Simulation summary

Q: What does DFT-r2SCAN give for FeNiCo2Ge8 (Immm, #71)?
A: The E_f is 0.09 eV/atom.

Task: estimate the DFT-r2SCAN result for Sr3Hf3Sb2P4 (P-1, #2).
Answer: E_f -1.20 eV/atom

Q: What does AM05 give for ordered Pb2ZnSe1.5Te1.5 (Cm, #8) (remark: doubtful: it includes the strain energy of another functional's geometry)?
A: The E_f is -0.37 eV/atom.

Task: estimate the vdW-DF-C09 result for HfZrCTe (P-6m2, #187) (remark: doubtful: it includes the strain energy of another functional's geometry).
Answer: E_f -0.99 eV/atom

Task: estimate the MACE-MPA-0 (machine-learned potential) result for ordered Ta1.5Nb0.5Ru (Amm2, #38).
Answer: E_f -0.28 eV/atom

Q: What does MS-PBEl give for InGa5Sb6 (R3, #146)?
A: The E_f is -0.12 eV/atom.

Task: estimate the rSCAN result for Y2SbTe (R3m, #160).
Answer: E_f -1.46 eV/atom

Q: What does RPA@r2SCAN give for AlSc3O6 (R3)?
A: The E_f is -3.69 eV/atom.

Q: What does DFT-PBEsol give for SbAsV2O8 (P2, #3)?
A: The E_f is -1.90 eV/atom.

Task: estimate the SevenNet-0 (machine-learned potential) result for Rb3AsO4 (P63, #173).
Answer: E_f -1.67 eV/atom
As measured, Rb3AsO4 (phase not stated) has a formation enthalpy of -1669 kJ/mol (single crystal, 298.15 K).

Q: What does DFT (LDA) give for BaPbTe2 (R3m, #160)?
A: The E_f is -1.00 eV/atom.

Q: What does DFT (LDA) give for La3ScO (Pm-3m, #221)?
A: The E_f is -1.29 eV/atom.

Task: estimate the PET-MAD-S 1.6 (machine-learned potential) result for Ti3Bi (P63/mmc, #194).
Answer: E_f -0.18 eV/atom

Q: What does DFT (LDA) give for LiCuAl2O4 (R-3m, #166) (1 + 1 superlattice) (remark: doubtful: it includes the strain energy of another functional's geometry)?
A: The E_f is -2.60 eV/atom.

Task: estimate the DFT (LDA) result for Sr4IrAu (P4/mmm, #123).
Answer: E_f -0.37 eV/atom

Q: What does PET-MAD-S 1.6 (machine-learned potential) give for ordered Cd0.75Zn0.25Se0.75Te0.25 (P3m1, #156)?
A: The E_f is -0.73 eV/atom.

Task: estimate the rev-vdW-DF2 result for ScCo4Zn (F-43m, #216).
Answer: E_f -0.22 eV/atom

Task: estimate the r2SCAN+rVV10 result for Zr6SeS3 (Amm2).
Answer: E_f -1.43 eV/atom

Q: What does DFT-r2SCAN give for SnPb5Si2 (I-4)?
A: The E_f is 0.29 eV/atom.

Task: estimate the DFT-PBEsol result for TiAuZnGa (Pmmm, #47).
Answer: E_f -0.39 eV/atom

Q: What does PET-OMat-S (machine-learned potential) give for RuCoAl (Cmcm, #63)?
A: The E_f is -0.20 eV/atom.

Q: What does LDA+SOC give for BiSAt (P21/m)?
A: The E_f is -0.28 eV/atom.

Task: estimate the RPA@r2SCAN result for SiGeS2Se2 (P-3m1) (remark: doubtful: it includes the strain energy of another functional's geometry).
Answer: E_f -0.37 eV/atom

Task: estimate the vdW-DF3-opt2 result for Pb3Hg3S4Se2 (P3m1).
Answer: E_f -0.28 eV/atom

Task: estimate the DFT-PBEsol result for Ca2Cu2In (Immm, #71).
Answer: E_f -0.26 eV/atom

Q: What does mBEEF give for Zr2PtPdGa2 (P-6m2, #187)?
A: The E_f is -0.97 eV/atom.

Q: What does DFT (LDA) give for ordered SnSe0.5S1.5 (R-3m, #166)?
A: The E_f is -0.44 eV/atom.

Task: estimate the r2SCAN+D4 result for B3GaSb4 (P3m1) (remark: doubtful: it includes the strain energy of another functional's geometry).
Answer: E_f 0.32 eV/atom

Task: estimate the DFT (LDA) result for Y4GaPS2 (P2/m, #10).
Answer: E_f -1.76 eV/atom

Task: estimate the mBEEF result for Hf4AuSiC2 (P-6m2, #187).
Answer: E_f -0.82 eV/atom

Q: What does DFT-r2SCAN give for Ti4N3 (R-3m)?
A: The E_f is -1.76 eV/atom.

Q: What does DFT-r2SCAN give for Ti4InGeN2 (P-6m2)?
A: The E_f is -1.26 eV/atom.